NiRh<sub>5</sub> in P4/mmm, (1 1 0) face, 3.8 Å thick layer by DFT-HSE06 => work function 5.19 eV
PtAg8 in I4/mmm, (001) surface, 4.0 Å film by DFT-PBEsol (remark: doubtful) => work function 4.75 eV
Ni<sub>8</sub>Mo in I4/mmm, (1 0 0) face, 14.9 Å thick layer by AM05 (remark: doubtful: the cells may be in different spin or electronic states, so their differences needn't come from the stated change) => work function 4.52 eV
CoGdSi<sub>3</sub> in I4mm, (1 0 0) face, 4.0 Å thick layer by PBEsol+SOC => work function 4.35 eV
Y<sub>5</sub>CS<sub>5</sub> in C2/m, (1 0 0) face, 17.2 Å thick layer by r²SCAN+rVV10 => work function 3.23 eV
PdCo<sub>2</sub>La<sub>6</sub>, (11-20)-oriented film, thickness ≈ 14 Å, indexed as {10-10} in the underlying hexagonal cell, Y substituted for the outermost La by DFT-HSE06 => work function 2.77 eV
RhPdAs, (100) film, about 8 Å thick (on the ordered crystal's own axes) by DFT-PBEsol => work function 4.68 eV
Zn<sub>3</sub>Ir<sub>2</sub>Ti<sub>3</sub> in P-62m, (10-10) face, 6.0 Å thick layer by DFT-HSE06 => work function 4.15 eV
AgP2VS6, neutral S vacancy (site 1 of 3) in a sheet, 20-atom cell by DFT-PBEsol (remark: not the ground state) => work function 5.35 eV
W<sub>5</sub>V<sub>4</sub> in I4/mmm, (1 0 0) face, 9.2 Å thick layer by DFT-HSE06 => work function 3.39 eV
LiMgPdSn-type CoFeCrGe, (1 1 0) face, 8.0 Å thick layer by DFT-PBEsol (remark: doubtful) => work function 4.72 eV
Mo<sub>2</sub>WVSi<sub>8</sub> in Cmm2, (0 1 0) face, 7.8 Å thick layer by HISS+SOC => work function 4.57 eV
CeRh₂Ge₂ in I4/mmm, (100) surface, 6.2 Å slab by HISS (remark: doubtful) => work function 3.96 eV
Pd<sub>2</sub>Mo in R-3m, (0001) face, 6.7 Å thick layer by DFT-HSE06 => work function 4.14 eV
Al<sub>5</sub>Ni<sub>2</sub>Pt<sub>2</sub>Ru in P4mm, (1 1 0) face, 6.4 Å thick layer by HSEsol+SOC => work function 4.92 eV
Ni4ZnAl3 in P4/mmm, (110) surface, 6.1 Å film by HSE12 => work function 4.86 eV